First-principles data

gaseous AlH2(SiH3), name: dihydrido(silyl)aluminium by r2SCAN-D4//ωB97X-D3(BJ) (remark: not checked against measurements) -> vertical ionization energy 9.62 eV, adiabatic IE 8.75 eV, vertical electron affinity (VEA) 0.76 eV, adiabatic electron affinity 1.01 eV, vertical photodetachment energy of the anion 1.57 eV
gaseous SnMe3(OSiMe3), name: trimethyl(trimethylsiloxo)tin by PBE0-D3(BJ)//ωB97X-D3(BJ) (remark: not checked against measurements) -> vertical ionization energy 8.89 eV, adiabatic IE 8.45 eV
gaseous BMe3(NCMe), name: (acetonitrile)trimethylboron by PBE0-D3(BJ)//ωB97X-D3(BJ) (remark: not checked against measurements) -> vertical ionization energy 9.04 eV, adiabatic IE 7.98 eV, adiabatic electron affinity 0.31 eV, vertical photodetachment energy of the anion 1.72 eV
gaseous nPrCOOH, name: butyric acid by ωB97M-V//ωB97X-D3(BJ) -> vertical ionization energy 10.56 eV
gaseous Ru(CO)3(NMe3), name: tricarbonyl(trimethylamine)ruthenium by ωB97M-V//ωB97X-D3(BJ) (remark: not checked against measurements) -> vertical ionization energy 7.31 eV, adiabatic IE 6.33 eV, vertical electron affinity (VEA) 0.28 eV, adiabatic electron affinity 0.58 eV, vertical photodetachment energy of the anion 1.25 eV
gaseous MoCl(PMe3), name: chloro(trimethylphosphine)molybdenum by r2SCAN-D4//ωB97X-D3(BJ) (remark: not checked against measurements) -> vertical ionization energy 7.38 eV, adiabatic IE 6.43 eV, vertical electron affinity (VEA) 0.23 eV, adiabatic electron affinity 0.26 eV, vertical photodetachment energy of the anion 0.30 eV
gaseous Mn(OH), name: hydroxomanganese by ωB97M-V//ωB97X-D3(BJ) (remark: not checked against measurements) -> vertical ionization energy 7.49 eV, adiabatic IE 7.36 eV, vertical electron affinity (VEA) 1.01 eV, adiabatic electron affinity 1.11 eV, vertical photodetachment energy of the anion 1.18 eV
gaseous SiF(OEt), name: ethoxofluorosilicon by B2GP-PLYP-D3(BJ)//ωB97X-D3(BJ) (remark: not checked against measurements) -> vertical ionization energy 9.93 eV, adiabatic IE 9.23 eV
gaseous AlMe3(C2H4), name: (ethylene)trimethylaluminium by CCSD(T)//ωB97X-D3(BJ) (remark: not checked against measurements) -> vertical ionization energy 9.47 eV, adiabatic IE 8.42 eV, adiabatic electron affinity 0.60 eV, vertical photodetachment energy of the anion 1.89 eV
gaseous TiF2Cl2, name: dichlorodifluorotitanium by ωB97M-V//ωB97X-D3(BJ) -> vertical ionization energy 12.25 eV
gaseous LuCl2, name: lutetium dichloride by B2GP-PLYP-D3(BJ)//ωB97X-D3(BJ) (remark: not checked against measurements) -> vertical ionization energy 7.12 eV, adiabatic IE 7.01 eV, vertical electron affinity (VEA) 1.53 eV, adiabatic electron affinity 1.72 eV, vertical photodetachment energy of the anion 1.80 eV
gaseous [InBr3]2, name: indium tribromide dimer by PBE0-D3(BJ)//ωB97X-D3(BJ) (remark: not checked against measurements) -> vertical ionization energy 10.06 eV, first adiabatic ionization energy (cation relaxes to a rearranged structure) 9.55 eV, vertical electron affinity (VEA) 1.62 eV, adiabatic electron affinity 2.77 eV, vertical photodetachment energy of the anion 4.08 eV
gaseous InH2Ph, name: dihydrido(phenyl)indium by r2SCAN-D4//ωB97X-D3(BJ) (remark: not checked against measurements) -> vertical ionization energy 8.97 eV, adiabatic IE 8.23 eV, vertical electron affinity (VEA) 0.56 eV, adiabatic electron affinity 0.80 eV, vertical photodetachment energy of the anion 1.42 eV
gaseous SiMe2(NMe2)2, name: bis(dimethylamino)dimethylsilane by ωB97M-V//ωB97X-D3(BJ) (remark: not checked against measurements) -> vertical ionization energy 7.98 eV, adiabatic IE 7.32 eV
gaseous As(vinyl)3, name: trivinylarsine by PBE0-D3(BJ)//ωB97X-D3(BJ) (remark: not checked against measurements) -> vertical ionization energy 8.46 eV, adiabatic IE 7.68 eV
gaseous V(SH), name: (sulfanyl)vanadium by r2SCAN-D4//ωB97X-D3(BJ) (remark: not checked against measurements) -> vertical ionization energy 7.15 eV, adiabatic IE 7.12 eV, adiabatic electron affinity 0.70 eV
gaseous GeH2Me, name: dihydrido(methyl)germanium by CCSD(T)//ωB97X-D3(BJ) (remark: not checked against measurements) -> vertical ionization energy 8.16 eV, adiabatic IE 7.32 eV, vertical electron affinity (VEA) 0.79 eV, adiabatic electron affinity 1.41 eV, vertical photodetachment energy of the anion 1.95 eV
gaseous W(OMe)2, name: dimethoxotungsten by CCSD(T)//ωB97X-D3(BJ) (remark: not checked against measurements; a ground state's spin is unsure) -> vertical ionization energy 6.57 eV, adiabatic IE 6.52 eV
gaseous SiF3(NEt2), name: (diethylamino)trifluorosilane by ωB97M-V//ωB97X-D3(BJ) (remark: not checked against measurements) -> vertical ionization energy 9.24 eV, adiabatic IE 8.67 eV
gaseous MoCl2(NH2), name: amidodichloromolybdenum by CCSD(T)//ωB97X-D3(BJ) (remark: not checked against measurements) -> vertical ionization energy 8.56 eV, adiabatic IE 8.28 eV, vertical electron affinity (VEA) 1.08 eV, adiabatic electron affinity 1.52 eV, vertical photodetachment energy of the anion 2.64 eV
gaseous BFI, name: fluoroiodoboron by ωB97M-V//ωB97X-D3(BJ) (remark: not checked against measurements) -> vertical ionization energy 8.62 eV, vertical electron affinity (VEA) 1.06 eV, adiabatic electron affinity 2.11 eV, vertical photodetachment energy of the anion 3.09 eV
gaseous GeMe(OMe)2, name: dimethoxo(methyl)germanium by B2GP-PLYP-D3(BJ)//ωB97X-D3(BJ) (remark: not checked against measurements) -> vertical ionization energy 7.75 eV, adiabatic IE 6.51 eV, vertical electron affinity (VEA) 1.13 eV, adiabatic electron affinity 1.94 eV, vertical photodetachment energy of the anion 2.59 eV
gaseous ZnCl2(OH2), name: aquadichlorozinc by B2GP-PLYP-D3(BJ)//ωB97X-D3(BJ) (remark: not checked against measurements) -> vertical ionization energy 10.88 eV, adiabatic IE 10.37 eV, vertical electron affinity (VEA) 0.13 eV, EA (adiabatic, anion made up of loosely associated fragments) 1.00 eV, E(neutral) − E(anion) at the optimised anion geometry (weakly bound fragments) 2.82 eV
gaseous SiF2(NMe2), name: (dimethylamido)difluorosilicon by B2GP-PLYP-D3(BJ)//ωB97X-D3(BJ) (remark: not checked against measurements) -> vertical ionization energy 8.19 eV, adiabatic IE 7.05 eV, vertical electron affinity (VEA) 0.79 eV, adiabatic electron affinity 1.66 eV, vertical photodetachment energy of the anion 2.57 eV
gaseous MoCl4(NMe2), name: tetrachloro(dimethylamido)molybdenum by r2SCAN-D4//ωB97X-D3(BJ) (remark: not checked against measurements) -> vertical ionization energy 8.15 eV, adiabatic IE 8.03 eV, vertical electron affinity (VEA) 2.95 eV, adiabatic electron affinity 3.26 eV, vertical photodetachment energy of the anion 3.35 eV
gaseous BH3(AsH3), name: (arsine)trihydridoboron by r2SCAN-D4//ωB97X-D3(BJ) (remark: not checked against measurements) -> vertical ionization energy 10.96 eV, adiabatic IE 9.34 eV, EA (adiabatic, anion made up of loosely associated fragments) 0.58 eV, E(neutral) − E(anion) at the optimised anion geometry (weakly bound fragments) 2.66 eV
gaseous HfCpF3, name: (cyclopentadienyl)trifluorohafnium by r2SCAN-D4//ωB97X-D3(BJ) (remark: not checked against measurements) -> vertical ionization energy 9.66 eV, adiabatic IE 9.16 eV
gaseous HfCp2(OMe), name: bis(cyclopentadienyl)(methoxo)hafnium by ωB97M-V//ωB97X-D3(BJ) (remark: not checked against measurements) -> vertical ionization energy 5.46 eV, adiabatic IE 5.39 eV
gaseous AlH2(PH3), name: dihydrido(phosphine)aluminium by PBE0-D3(BJ)//ωB97X-D3(BJ) (remark: not checked against measurements) -> vertical ionization energy 6.75 eV, adiabatic IE 6.03 eV, vertical electron affinity (VEA) 0.40 eV, adiabatic electron affinity 0.78 eV, vertical photodetachment energy of the anion 1.09 eV
gaseous GaO2, name: gallium dioxide by PBE0-D3(BJ)//ωB97X-D3(BJ) (remark: not checked against measurements) -> vertical ionization energy 10.49 eV, vertical electron affinity (VEA) 3.66 eV, vertical photodetachment energy of the anion 3.77 eV
gaseous Ga(CF3)2, name: bis(trifluoromethyl)gallium by r2SCAN-D4//ωB97X-D3(BJ) (remark: not checked against measurements) -> vertical ionization energy 8.99 eV, adiabatic IE 7.93 eV, vertical electron affinity (VEA) 1.97 eV, adiabatic electron affinity 2.65 eV, vertical photodetachment energy of the anion 3.13 eV
gaseous In(acac), name: (acetylacetonato)indium by PBE0-D3(BJ)//ωB97X-D3(BJ) (remark: not checked against measurements) -> vertical ionization energy 8.30 eV, adiabatic IE 7.78 eV